Simulation summary

Task: estimate the r²SCAN result for tetragonal TiCr2Pt9 (P4/mmm, No. 123).
Answer: transverse acoustic velocity v_T in polycrystalline form 2.396 km/s and Debye temperature derived from elastic moduli 324.5 K

Task: estimate the PET-OMat-S+D3(BJ) (machine-learned potential) result for monoclinic LiCd2GaSe3S (Cc, No. 9).
Answer: transverse acoustic velocity v_T in polycrystalline form 1.775 km/s and Debye temperature derived from elastic moduli 203.8 K

Task: estimate the PET-OMat-S (machine-learned potential) result for ZnIn3AsTe4 (P1) (P1 order with 44% unlike pairs).
Answer: transverse acoustic velocity v_T in polycrystalline form 1.700 km/s and Debye temperature derived from elastic moduli 173.3 K

Q: What does r²SCAN give for tetragonal Ti4CoPt (P4/mmm, No. 123)?
A: The transverse acoustic velocity v_T in polycrystalline form is 3.014 km/s and the Debye temperature derived from elastic moduli is 404.4 K.

Q: What does PBEsol give for tetragonal Sr4Sb2S (I4/mmm, No. 139)?
A: The transverse acoustic velocity v_T in polycrystalline form is 2.144 km/s and the Debye temperature derived from elastic moduli is 215.7 K.

Q: What does PET-MAD-S 1.6 (machine-learned potential) give for monoclinic Au4Sn2BiSb (P2, No. 3)?
A: The transverse acoustic velocity v_T in polycrystalline form is 1.020 km/s and the Debye temperature derived from elastic moduli is 120.0 K.

Task: estimate the MACE-MPA-0 (machine-learned potential) result for tetragonal CoPd2Ni9 (I4/mmm, No. 139) (I4/mmm-ordered, unlike-pair fraction 67%).
Answer: transverse acoustic velocity v_T in polycrystalline form 3.135 km/s and Debye temperature derived from elastic moduli 458.5 K

Q: What does PET-OMat-S (machine-learned potential) give for triclinic V2WO8 (P1, No. 1) (P1-ordered, unlike-pair fraction 75%)?
A: The transverse acoustic velocity v_T in polycrystalline form is 3.113 km/s and the Debye temperature derived from elastic moduli is 434.4 K.

Q: What does PET-MAD-S 1.6 (machine-learned potential) give for tetragonal AlGaS2Te (P43, No. 78)?
A: The transverse acoustic velocity v_T in polycrystalline form is 2.504 km/s and the Debye temperature derived from elastic moduli is 278.5 K.

Task: estimate the PBEsol result for tetragonal InAlB2P4 (I-42m, No. 121).
Answer: transverse acoustic velocity v_T in polycrystalline form 4.265 km/s and Debye temperature derived from elastic moduli 553.0 K

Task: estimate the r²SCAN result for RbLiPb2S3 (Cm) (remark: doubtful: it relaxed to a cell whose proportions differ from the given one's by over 8%).
Answer: transverse acoustic velocity v_T in polycrystalline form 1.281 km/s and Debye temperature derived from elastic moduli 135.7 K

Q: What does r²SCAN give for Y2InAlN4 (C2/m)?
A: The transverse acoustic velocity v_T in polycrystalline form is 3.765 km/s and the Debye temperature derived from elastic moduli is 538.6 K.

Task: estimate the SevenNet-l3i5 (machine-learned potential) result for triclinic PbCd3Se2S2 (P1, No. 1) (P1-ordered, unlike-pair fraction 68%).
Answer: transverse acoustic velocity v_T in polycrystalline form 1.218 km/s and Debye temperature derived from elastic moduli 132.5 K

Task: estimate the r²SCAN result for rhombohedral NiPbH6 (R-3m, No. 166).
Answer: transverse acoustic velocity v_T in polycrystalline form 2.067 km/s and Debye temperature derived from elastic moduli 327.5 K

Task: estimate the MACE-MPA-0 (machine-learned potential) result for tetragonal FeCoAl2 (I41/amd, No. 141).
Answer: transverse acoustic velocity v_T in polycrystalline form 4.377 km/s and Debye temperature derived from elastic moduli 637.8 K

Task: estimate the MACE-MPA-0 (machine-learned potential) result for orthorhombic LiZn2ScO4 (Ama2, No. 40).
Answer: transverse acoustic velocity v_T in polycrystalline form 3.152 km/s and Debye temperature derived from elastic moduli 453.8 K